Computed values

Compound  Symmetry  Case  Functional  Remark  Substitutional energy [eV]
monoclinic HfZrTi₂Si₈  Cm  substitutional Ta impurity at the Ti site (TaTi), site fraction 1/4  DFT-LDA  doubtful: it includes the strain energy of another functional's geometry  0.87
rhombohedral InGaPAs  R3m  substitutional O impurity at the P site (OP) (next to 1 Ga and 3 In), site fraction 1/8  GGA-PBE  -  -1.12
monoclinic Pd₂Te₂SeS  Pm  substitutional I impurity at the Se site (ISe), site fraction 1/4  rev-vdW-DF2  doubtful: it includes the strain energy of another functional's geometry  0.24
fluorite-type Al₂Cu  Fm3̄m  substitutional Fe impurity at the Cu site (FeCu), site fraction 1/8  GGA-PBEsol  -  0.41